DFT results

We ran r2SCAN on a (001) slab of AlPd2Sr in #59 and found that its specific surface energy is 0.63 J/m2.